DFT results

With Boltzmann equation in r2SCAN+rVV10, with K's mass set to 133, we obtain for K2ZnTe2 (space group Ibam) (temperature: 300, mass of: K, mass: 133.0) a coherence fraction κ_C/(κ_P + κ_C) at 300 K from r2SCAN BTE calculations with one element's mass modified of 10.12 %, a r2SCAN BTE 4ph share of heat-carrying phonon scattering at T = 300 K with mass substitution on one element of 11.0 %, a mean free path Λ_50 at which the normalized cumulative κ_lat reaches 0.5 (r²SCAN BTE, one element's mass modified, T = 300 K) of 14.3 nm, a lattice thermal conductivity along the a axis at 300 K from the Boltzmann transport equation in r2SCAN with the atomic mass of one element changed of 0.74 W/mK, a b-axis lattice thermal conductivity at 300 K (BTE, r2SCAN) with the atomic mass of one element changed of 0.65 W/mK and a lattice thermal conductivity along the c axis at 300 K (BTE, r2SCAN, one element's mass modified) of 1.09 W/mK.
With Boltzmann equation in r2SCAN, with S's mass set to 79, we obtain for ordered ZnSe0.25S0.75 (space group P-43m) (temperature: 300, mass of: S, mass: 79.0) a coherence fraction κ_C/(κ_P + κ_C) at 300 K from r2SCAN BTE calculations with one element's mass modified of 1.77 %, a r2SCAN BTE 4ph share of heat-carrying phonon scattering at T = 300 K with mass substitution on one element of 15.5 %, a mean free path Λ_50 at which the normalized cumulative κ_lat reaches 0.5 (r²SCAN BTE, one element's mass modified, T = 300 K) of 105.1 nm, a lattice thermal conductivity along the a axis at 300 K from the Boltzmann transport equation in r2SCAN with the atomic mass of one element changed of 20.34 W/mK, a b-axis lattice thermal conductivity at 300 K (BTE, r2SCAN) with the atomic mass of one element changed of 20.34 W/mK and a lattice thermal conductivity along the c axis at 300 K (BTE, r2SCAN, one element's mass modified) of 20.34 W/mK.
Calculations on Li4GeO4 (space group Cmcm) (temperature: 300, mass of: Li, mass: 23.0) with Boltzmann equation in r2SCAN, with Li's mass set to 23 yield a coherence fraction κ_C/(κ_P + κ_C) at 300 K from r2SCAN BTE calculations with one element's mass modified of 9.00 %, a r2SCAN BTE 4ph share of heat-carrying phonon scattering at T = 300 K with mass substitution on one element of 6.0 %, a mean free path Λ_50 at which the normalized cumulative κ_lat reaches 0.5 (r²SCAN BTE, one element's mass modified, T = 300 K) of 27.8 nm, a lattice thermal conductivity along the a axis at 300 K from the Boltzmann transport equation in r2SCAN with the atomic mass of one element changed of 6.40 W/mK, a b-axis lattice thermal conductivity at 300 K (BTE, r2SCAN) with the atomic mass of one element changed of 6.79 W/mK and a lattice thermal conductivity along the c axis at 300 K (BTE, r2SCAN, one element's mass modified) of 8.55 W/mK.
With Boltzmann equation in r2SCAN, with Li's mass set to 1, we obtain for LiCaN (space group Pnma) (temperature: 300, mass of: Li, mass: 1.0) a coherence fraction κ_C/(κ_P + κ_C) at 300 K from r2SCAN BTE calculations with one element's mass modified of 1.66 %, a r2SCAN BTE 4ph share of heat-carrying phonon scattering at T = 300 K with mass substitution on one element of 3.7 %, a mean free path Λ_50 at which the normalized cumulative κ_lat reaches 0.5 (r²SCAN BTE, one element's mass modified, T = 300 K) of 38.5 nm, a lattice thermal conductivity along the a axis at 300 K from the Boltzmann transport equation in r2SCAN with the atomic mass of one element changed of 10.95 W/mK, a b-axis lattice thermal conductivity at 300 K (BTE, r2SCAN) with the atomic mass of one element changed of 16.35 W/mK and a lattice thermal conductivity along the c axis at 300 K (BTE, r2SCAN, one element's mass modified) of 9.61 W/mK.
Calculations on ordered Hf0.5Zr0.5O2 (space group P2_1/c) (temperature: 300, grain: 20, mass of: Hf, mass: 91.2) with Boltzmann equation in r2SCAN, with Hf's mass set to 91.2 yield a coherence fraction κ_C/(κ_P + κ_C) at 300 K from r2SCAN BTE calculations with one element's mass modified of 3.74 %, a r2SCAN BTE 4ph share of heat-carrying phonon scattering at T = 300 K with mass substitution on one element of 6.2 %, a mean free path Λ_50 at which the normalized cumulative κ_lat reaches 0.5 (r²SCAN BTE, one element's mass modified, T = 300 K) of 29.4 nm, a lattice thermal conductivity along the a axis at 300 K from the Boltzmann transport equation in r2SCAN with the atomic mass of one element changed of 16.90 W/mK, a b-axis lattice thermal conductivity at 300 K (BTE, r2SCAN) with the atomic mass of one element changed of 15.06 W/mK and a lattice thermal conductivity along the c axis at 300 K (BTE, r2SCAN, one element's mass modified) of 17.49 W/mK.
Calculations on Ti2SnO6 (space group P-31m) (temperature: 300, mass of: Ti, mass: 5.0) with Boltzmann equation in r2SCAN, with Ti's mass set to 5 yield a coherence fraction κ_C/(κ_P + κ_C) at 300 K from r2SCAN BTE calculations with one element's mass modified of 6.39 %, a r2SCAN BTE 4ph share of heat-carrying phonon scattering at T = 300 K with mass substitution on one element of 6.7 %, a mean free path Λ_50 at which the normalized cumulative κ_lat reaches 0.5 (r²SCAN BTE, one element's mass modified, T = 300 K) of 73.6 nm, a lattice thermal conductivity along the a axis at 300 K from the Boltzmann transport equation in r2SCAN with the atomic mass of one element changed of 11.32 W/mK, a b-axis lattice thermal conductivity at 300 K (BTE, r2SCAN) with the atomic mass of one element changed of 11.32 W/mK and a lattice thermal conductivity along the c axis at 300 K (BTE, r2SCAN, one element's mass modified) of 11.60 W/mK.
Calculations on ZnAl2GeN4 (space group Pmn21) (temperature: 300, mass of: Al, mass: 69.0) with Boltzmann equation in r2SCAN, with Al's mass set to 69 yield a coherence fraction κ_C/(κ_P + κ_C) at 300 K from r2SCAN BTE calculations with one element's mass modified of 0.22 %, a r2SCAN BTE 4ph share of heat-carrying phonon scattering at T = 300 K with mass substitution on one element of 3.3 %, a mean free path Λ_50 at which the normalized cumulative κ_lat reaches 0.5 (r²SCAN BTE, one element's mass modified, T = 300 K) of 522.0 nm, a lattice thermal conductivity along the a axis at 300 K from the Boltzmann transport equation in r2SCAN with the atomic mass of one element changed of 91.97 W/mK, a b-axis lattice thermal conductivity at 300 K (BTE, r2SCAN) with the atomic mass of one element changed of 91.71 W/mK and a lattice thermal conductivity along the c axis at 300 K (BTE, r2SCAN, one element's mass modified) of 99.27 W/mK.
Calculations on GaZn2AgSe4 (space group Cm) (temperature: 300, grain: 20, mass of: Zn, mass: 112.4) with Boltzmann equation in r2SCAN+rVV10, with Zn's mass set to 112.4 yield a coherence fraction κ_C/(κ_P + κ_C) at 300 K from r2SCAN BTE calculations with one element's mass modified of 9.00 %, a r2SCAN BTE 4ph share of heat-carrying phonon scattering at T = 300 K with mass substitution on one element of 29.0 %, a mean free path Λ_50 at which the normalized cumulative κ_lat reaches 0.5 (r²SCAN BTE, one element's mass modified, T = 300 K) of 9.1 nm, a lattice thermal conductivity along the a axis at 300 K from the Boltzmann transport equation in r2SCAN with the atomic mass of one element changed of 1.03 W/mK, a b-axis lattice thermal conductivity at 300 K (BTE, r2SCAN) with the atomic mass of one element changed of 1.59 W/mK and a lattice thermal conductivity along the c axis at 300 K (BTE, r2SCAN, one element's mass modified) of 0.98 W/mK.
Calculations on ZnBeSi2As4 (space group I-4) (temperature: 300, mass of: Zn, mass: 112.4) with Boltzmann equation in r2SCAN, with Zn's mass set to 112.4 yield a coherence fraction κ_C/(κ_P + κ_C) at 300 K from r2SCAN BTE calculations with one element's mass modified of 0.21 %, a r2SCAN BTE 4ph share of heat-carrying phonon scattering at T = 300 K with mass substitution on one element of 7.1 %, a mean free path Λ_50 at which the normalized cumulative κ_lat reaches 0.5 (r²SCAN BTE, one element's mass modified, T = 300 K) of 460.7 nm, a lattice thermal conductivity along the a axis at 300 K from the Boltzmann transport equation in r2SCAN with the atomic mass of one element changed of 27.67 W/mK, a b-axis lattice thermal conductivity at 300 K (BTE, r2SCAN) with the atomic mass of one element changed of 27.67 W/mK and a lattice thermal conductivity along the c axis at 300 K (BTE, r2SCAN, one element's mass modified) of 23.16 W/mK.
Calculations on ZrSrTeO6 (space group P312) (temperature: 300, grain: 20, mass of: Sr, mass: 24.3) with Boltzmann equation in r2SCAN, with Sr's mass set to 24.3 yield a coherence fraction κ_C/(κ_P + κ_C) at 300 K from r2SCAN BTE calculations with one element's mass modified of 3.89 %, a r2SCAN BTE 4ph share of heat-carrying phonon scattering at T = 300 K with mass substitution on one element of 4.8 %, a mean free path Λ_50 at which the normalized cumulative κ_lat reaches 0.5 (r²SCAN BTE, one element's mass modified, T = 300 K) of 30.3 nm, a lattice thermal conductivity along the a axis at 300 K from the Boltzmann transport equation in r2SCAN with the atomic mass of one element changed of 7.29 W/mK, a b-axis lattice thermal conductivity at 300 K (BTE, r2SCAN) with the atomic mass of one element changed of 7.29 W/mK and a lattice thermal conductivity along the c axis at 300 K (BTE, r2SCAN, one element's mass modified) of 3.68 W/mK.
Calculations on Ba3Si2As4 (space group C2/c) (temperature: 300, grain: 20, mass of: Ba, mass: 87.6) with Boltzmann equation in r2SCAN+rVV10, with Ba's mass set to 87.6 yield a coherence fraction κ_C/(κ_P + κ_C) at 300 K from r2SCAN BTE calculations with one element's mass modified of 11.00 %, a r2SCAN BTE 4ph share of heat-carrying phonon scattering at T = 300 K with mass substitution on one element of 12.0 %, a mean free path Λ_50 at which the normalized cumulative κ_lat reaches 0.5 (r²SCAN BTE, one element's mass modified, T = 300 K) of 18.8 nm, a lattice thermal conductivity along the a axis at 300 K from the Boltzmann transport equation in r2SCAN with the atomic mass of one element changed of 1.91 W/mK, a b-axis lattice thermal conductivity at 300 K (BTE, r2SCAN) with the atomic mass of one element changed of 1.60 W/mK and a lattice thermal conductivity along the c axis at 300 K (BTE, r2SCAN, one element's mass modified) of 1.69 W/mK.
Calculations on kyawthuite (bismuth antimonate) (temperature: 300, mass of: Bi, mass: 45.0) with Boltzmann equation in r2SCAN, with Bi's mass set to 45 yield a coherence fraction κ_C/(κ_P + κ_C) at 300 K from r2SCAN BTE calculations with one element's mass modified of 3.80 %, a r2SCAN BTE 4ph share of heat-carrying phonon scattering at T = 300 K with mass substitution on one element of 6.1 %, a mean free path Λ_50 at which the normalized cumulative κ_lat reaches 0.5 (r²SCAN BTE, one element's mass modified, T = 300 K) of 38.5 nm, a lattice thermal conductivity along the a axis at 300 K from the Boltzmann transport equation in r2SCAN with the atomic mass of one element changed of 9.06 W/mK, a b-axis lattice thermal conductivity at 300 K (BTE, r2SCAN) with the atomic mass of one element changed of 9.28 W/mK and a lattice thermal conductivity along the c axis at 300 K (BTE, r2SCAN, one element's mass modified) of 11.62 W/mK.
Calculations on InZnAsTe (space group R3m) (temperature: 300, mass of: Te, mass: 79.0) with Boltzmann equation in r2SCAN+rVV10, with Te's mass set to 79 yield a coherence fraction κ_C/(κ_P + κ_C) at 300 K from r2SCAN BTE calculations with one element's mass modified of 0.56 %, a r2SCAN BTE 4ph share of heat-carrying phonon scattering at T = 300 K with mass substitution on one element of 15.0 %, a mean free path Λ_50 at which the normalized cumulative κ_lat reaches 0.5 (r²SCAN BTE, one element's mass modified, T = 300 K) of 189.0 nm, a lattice thermal conductivity along the a axis at 300 K from the Boltzmann transport equation in r2SCAN with the atomic mass of one element changed of 14.12 W/mK, a b-axis lattice thermal conductivity at 300 K (BTE, r2SCAN) with the atomic mass of one element changed of 14.12 W/mK and a lattice thermal conductivity along the c axis at 300 K (BTE, r2SCAN, one element's mass modified) of 11.26 W/mK.
Calculations on Mg5Se4S (space group Immm) (temperature: 300, mass of: Se, mass: 32.1) with Boltzmann equation in r2SCAN, with Se's mass set to 32.1 yield a coherence fraction κ_C/(κ_P + κ_C) at 300 K from r2SCAN BTE calculations with one element's mass modified of 11.13 %, a r2SCAN BTE 4ph share of heat-carrying phonon scattering at T = 300 K with mass substitution on one element of 19.0 %, a mean free path Λ_50 at which the normalized cumulative κ_lat reaches 0.5 (r²SCAN BTE, one element's mass modified, T = 300 K) of 29.4 nm, a lattice thermal conductivity along the a axis at 300 K from the Boltzmann transport equation in r2SCAN with the atomic mass of one element changed of 7.45 W/mK, a b-axis lattice thermal conductivity at 300 K (BTE, r2SCAN) with the atomic mass of one element changed of 7.44 W/mK and a lattice thermal conductivity along the c axis at 300 K (BTE, r2SCAN, one element's mass modified) of 7.09 W/mK.
With Boltzmann equation in r2SCAN, with Sr's mass set to 40.1, we obtain for strontium gallogermanate (space group C2) (temperature: 300, grain: 20, mass of: Sr, mass: 40.1) a coherence fraction κ_C/(κ_P + κ_C) at 300 K from r2SCAN BTE calculations with one element's mass modified of 30.20 %, a r2SCAN BTE 4ph share of heat-carrying phonon scattering at T = 300 K with mass substitution on one element of 20.4 %, a mean free path Λ_50 at which the normalized cumulative κ_lat reaches 0.5 (r²SCAN BTE, one element's mass modified, T = 300 K) of 8.3 nm, a lattice thermal conductivity along the a axis at 300 K from the Boltzmann transport equation in r2SCAN with the atomic mass of one element changed of 1.94 W/mK, a b-axis lattice thermal conductivity at 300 K (BTE, r2SCAN) with the atomic mass of one element changed of 1.60 W/mK and a lattice thermal conductivity along the c axis at 300 K (BTE, r2SCAN, one element's mass modified) of 2.41 W/mK.
With Boltzmann equation in r2SCAN, with Sc's mass set to 175, we obtain for AlSc3O6 (space group R-3) (temperature: 300, grain: 20, mass of: Sc, mass: 175.0) a coherence fraction κ_C/(κ_P + κ_C) at 300 K from r2SCAN BTE calculations with one element's mass modified of 3.84 %, a r2SCAN BTE 4ph share of heat-carrying phonon scattering at T = 300 K with mass substitution on one element of 2.5 %, a mean free path Λ_50 at which the normalized cumulative κ_lat reaches 0.5 (r²SCAN BTE, one element's mass modified, T = 300 K) of 121.1 nm, a lattice thermal conductivity along the a axis at 300 K from the Boltzmann transport equation in r2SCAN with the atomic mass of one element changed of 14.05 W/mK, a b-axis lattice thermal conductivity at 300 K (BTE, r2SCAN) with the atomic mass of one element changed of 14.05 W/mK and a lattice thermal conductivity along the c axis at 300 K (BTE, r2SCAN, one element's mass modified) of 12.12 W/mK.